Computed values

We ran r2SCAN+rVV10 with HSE06 band edges on alumina(01-12) [R-3c] contacted by zirconium ditelluride (0001) [P-3m1], coincidence cell 2 (remark: this method failed a lab check: a barrier's change between two metals on one substrate) and found that its electron injection barrier is 5.17 eV and its hole injection barrier is 3.03 eV.
We ran r2SCAN+rVV10 with HSE06 band edges on calcium sulfide (100) [Fm-3m] contacted by CuAu<sub>3</sub>(100) [Pm-3m] (remark: this method failed a lab check: a barrier's change between two metals on one substrate) and found that its electron injection barrier is 1.11 eV and its hole injection barrier is 2.28 eV.
We ran r2SCAN with hybrid band edges on amorphous B2O3 on GaN (remark: a learned potential made the glass; this method failed a lab check: barrier for electrons) and found that its electron tunneling barrier is 4.69 eV.
When aluminum antimonide (110) [F-43m] contacted by titanium disilicide (021) [Cmcm] is calculated with r2SCAN+rVV10 with HSE06 band edges (remark: this method failed a lab check: a barrier's change between two metals on one substrate), the electron injection barrier is 0.742 eV and the hole injection barrier is 0.812 eV.
When Fddd TiSi2(001) on P42/mnm SnO2(100), fit 3 is calculated with r2SCAN+rVV10 with HSE06 band edges (remark: this method failed a lab check: a barrier's change between two metals on one substrate), the electron injection barrier is -0.438 eV and the hole injection barrier is 3.29 eV.
We ran r2SCAN+rVV10 with HSE06 band edges on P-6m2 WC(10-10) on Pnma SnSe(100) (remark: this method failed a lab check: a barrier's change between two metals on one substrate) and found that its electron injection barrier is 0.749 eV and its hole injection barrier is 0.234 eV.
We ran r2SCAN with hybrid band edges on a-HfMgO<sub>3</sub> on a 4H-SiC substrate (remark: a learned potential made the glass; this method failed a lab check: barrier for electrons) and found that its electron tunneling barrier is 0.635 eV.
When erbium/zinc sulfide (110) is calculated with r2SCAN with HSE06 band edges (remark: this method failed a lab check: a barrier's change between two contacts on one III–V crystal; this method failed a lab check: a barrier's change between two nitrides or other such compounds on Si or Ge; 4f levels left out), the electron injection barrier is 0.614 eV and the hole injection barrier is 2.74 eV.
When calcium oxide (100) [Fm-3m] contacted by MgCu<sub>2</sub>(100) [Fd-3m] is calculated with r2SCAN+rVV10 with HSE06 band edges (remark: this method failed a lab check: a barrier's change between two metals on one substrate), the electron injection barrier is 1.88 eV and the hole injection barrier is 3.43 eV.
We ran r2SCAN+rVV10 with HSE06 band edges on 1L MoSSe (S side down) on a niobium diselenide electrode (remark: this method failed a lab check: a barrier's change between two contacts, against spectra) and found that its electron injection barrier is 1.13 eV and its hole injection barrier is 0.815 eV.
We ran r2SCAN+rVV10 with HSE06 band edges on P63/mmc Tm(0001) on P-3m1 Li2CeN2(0001) (remark: this method failed a lab check: a barrier's change between two metals on one substrate; 4f levels left out) and found that its electron injection barrier is 0.694 eV and its hole injection barrier is 1.98 eV.
When titanium dioxide (101) [I4<sub>1</sub>/amd] contacted by palladium monosilicide (011) [Pnma] is calculated with r2SCAN+rVV10 with HSE06 band edges (remark: this method failed a lab check: a barrier's change between two metals on one substrate), the electron injection barrier is 0.0983 eV and the hole injection barrier is 3.49 eV.
We ran r2SCAN+rVV10 with HSE06 band edges on zinc gallate (110) [Fd-3m] contacted by silver(110) [Fm-3m], coincidence cell 2 (remark: this method failed a lab check: a barrier's change between two metals on one substrate) and found that its electron injection barrier is 0.749 eV and its hole injection barrier is 3.67 eV.
We ran r2SCAN+rVV10 with HSE06 band edges on lithium iodide (100) [Fm-3m] contacted by scandium antimonide (100) [Fm-3m] (remark: this method failed a lab check: a barrier's change between two metals on one substrate) and found that its electron injection barrier is 2.26 eV and its hole injection barrier is 2.70 eV.
We ran r2SCAN+rVV10 with HSE06 band edges on I4/mmm Gd2BiO2(101) on Pbcn BiVO4(010) (remark: this method failed a lab check: a barrier's change between two metals on one substrate; 4f levels left out) and found that its electron injection barrier is 0.243 eV and its hole injection barrier is 3.31 eV.
We ran r2SCAN+rVV10 with HSE06 band edges on 4H silicon carbide (0001)A contacted by scandium diboride (0001) [P6/mmm], coincidence cell 2 (remark: this method failed a lab check: a barrier's change between two metals on one substrate) and found that its electron injection barrier is 1.69 eV and its hole injection barrier is 1.45 eV.
When boron nitride (0001) [P6<sub>3</sub>/mmc] contacted by cobalt(111) [Fm-3m], coincidence cell 2 is calculated with r2SCAN+rVV10 with HSE06 band edges (remark: this method failed a lab check: a barrier's change between two metals on one substrate), the electron injection barrier is 2.73 eV and the hole injection barrier is 2.79 eV.
When Pt2Si on SiGe(001) is calculated with r2SCAN with HSE06 band edges, the electron injection barrier is 0.543 eV and the hole injection barrier is 0.492 eV.
When monolayer α-In2Se3 (tetrahedral In down) on Nb2CS2 is calculated with r2SCAN+rVV10 with HSE06 band edges (remark: this method failed a lab check: a barrier's change between two contacts, against spectra), the electron injection barrier is 1.31 eV and the hole injection barrier is 0.224 eV.
We ran r2SCAN+rVV10 with HSE06 band edges on Pnnm Pd2B(010) on P42/mnm MgSb2O6(100) (remark: this method failed a lab check: a barrier's change between two metals on one substrate) and found that its electron injection barrier is 0.107 eV and its hole injection barrier is 3.17 eV.
We ran r2SCAN+rVV10 with HSE06 band edges on a titanium(0001) coating on orthorhombic perovskite-structured lanthanum scandate (001) and found that its electron injection barrier is 1.09 eV.
We ran r2SCAN+rVV10 with HSE06 band edges on an iridium(001) coating on Hf-terminated orthorhombic perovskite-structured strontium hafnate (101) and found that its electron injection barrier is 3.13 eV.
We ran r2SCAN with HSE06 band edges on terbium/zinc selenide (001) (remark: this method failed a lab check: a barrier's change between two contacts on one III–V crystal; this method failed a lab check: a barrier's change between two nitrides or other such compounds on Si or Ge; 4f levels left out) and found that its electron injection barrier is 0.468 eV and its hole injection barrier is 1.82 eV.
We ran r2SCAN+rVV10 with HSE06 band edges on P63/mmc Ti(10-10) on I-42d AgGaTe2(110) (remark: this method failed a lab check: a barrier's change between two metals on one substrate) and found that its electron injection barrier is 0.362 eV and its hole injection barrier is 0.697 eV.